Calculations on the etch step (*O)2(*S)SiF + HCl(g) → (*O)2SiClF + *SH (HCl breaking the Si-S back bond; S in place of one of the site's O neighbours) on α-cristobalite SiO2(101) with 4.9 single silanols per nm² (1.63 nm² cell) with HSE06-D3(BJ)//r²SCAN+rVV10 with a CCSD(T) cluster correction (remark: not checked against measurements) yield a reactant adsorption energy (negative if bound) of -0.29 eV and a relative energy of the product (separated reactants = 0) of 0.67 eV. Calculations on MnP-type RhSi (r2SCAN structure, axes b < a < c) with LAK + Boltzmann transport with a constant mean free path (remark: not checked against measurements) yield a transverse ordinary magnetoresistance Δρ/ρ<sub>0</sub> (three-axis mean, B × mean free path = 100 T·nm) of 2.7 %, a transverse ordinary magnetoresistance Δρ/ρ<sub>0</sub> (three-axis mean, B × mean free path = 1000 T·nm) of 72 %, an orbital LMR at B × MFP = 100 T nm (mean of three axes) of 1.3 % and an orbital LMR at B × MFP = 1000 T nm (mean of three axes) of 30 %. With CCSD(T) with measured sublimation enthalpies and rev-vdW-DF2's formation energy of the solid, we obtain for the reaction 2 Ni(CH2CHCH2)Cp(g) + 1/2 Si2Cl6(g) + 11/10 H2(g) → Ni2Si(s) + 16/5 CpH(g) + 3 HCl(g) a reaction enthalpy at 298 K of 0.72 eV. With B2GP-PLYP-D3(BJ)//ωB97X-D3(BJ), we obtain for the gas-phase dissociative electron attachment e⁻ + SbH2(SiMe3) → SbH(SiMe3) + H⁻ (remark: not checked against measurements) a reaction threshold energy from thermochemistry at 0 K of 2.19 eV. With PBEsol + non-self-consistent spin-orbit coupling on rescaled r²SCAN geometries, we obtain for a freestanding 1.15 nm thick membrane with (111) surface orientation, made of cubic Ta (Im-3m) (12 atomic layers, 300 K, current along [1-21]) (remark: not checked against measurements; functionals differ widely on its moments) a ballistic conductance per unit width of 7.95 G₀/nm, an area-normalized ballistic conductance of 0.542 ×10¹⁵ S/m², a Sharvin conductance per unit area relative to the bulk value of 0.297 and a conductivity normalised by its bulk value at the same constant τ of 0.0946. With r²SCAN-D4//ωB97X-D3(BJ), we obtain for the gas-phase ion-pair formation e⁻ + GeMe2(OMe) → GeMe2⁺ + OCH3⁻ + e⁻ (remark: not checked against measurements) a reaction threshold energy from thermochemistry at 0 K of 9.02 eV. With optB88-vdW//r²SCAN+rVV10, we obtain for the reaction [I]* + Hf(NMe2)4 → NMe2* + [I]Hf(NMe2)3 (Hf(NMe2)4 = tetrakis(dimethylamido)hafnium) at a full inhibitor layer of iodoethane (bound by EtI → C2H5* + I*; 2.7 per nm²) on clean copper (111) surface (1.48 nm² cell) (remark: not checked against measurements; from a constrained structure, not a true saddle) an apparent barrier (transition state vs. separated reactants) of 0.59 eV and an activation energy from the adsorbed state of 1.47 eV. Calculations on a Ga atom (bonded to 4 O; 2.91 Å from the defect) at an O vacancy holding one H (charge -1; as H on metal; the missing O was bonded to 1 In, 2 Ga and 1 Zn; nearest metals Ga at 1.9 Å, Ga at 2.2 Å, In at 2.3 Å, Ga at 2.9 Å and Zn at 3.0 Å) in low-density a-InGaZnO<sub>4</sub> model with ρ = 4.75 g·cm⁻³ with LAK on r²SCAN geometries (remark: such values missed their lab check; a learned potential made the glass; metals trap two of the electrons, and in HSE06 such forms are almost never as stable as charge +1) yield a ⁷¹Ga NMR quadrupolar coupling parameter C_Q of -14.2 MHz.